First-principles data

A (1 0 0)-oriented surface of SiGeN2O in No. 4 (4.8 Å slab) was studied in PBE, where its electron affinity χ equals 4.31 eV.